DFT results

* tetragonal CrRhPd6 in P4/mmm, #123, (110) in-plane biaxial strain of -2%: r²SCAN (remark: doubtful) magnetization M 0.00 Bohr magnetons per atom
* rhombohedral AlFeO3 in R3c, #161: r²SCAN (remark: not the ground state; doubtful: it includes the strain energy of another functional's geometry) formation energy -2.38 eV atom⁻¹
* orthorhombic FeMoO4 in Cmcm, #63, using the CuMoO4 cell parameters: r²SCAN density of electronic states g(E) within roughly 0.4 eV on either side of the Fermi level 0.286 states/eV per atom, near-EF spin polarization -98.82 %, maximum site-projected spin moment 3.631 μB
* alpha-cristobalite SiO2 in P41212: HSE06 conduction-band effective mass 0.55 m0 [measured: SiO2 (amorphous): electron mass 0.5 m_e (film, tunnelling effective mass, thermally grown thin oxide, Fowler-Nordheim tunnelling)]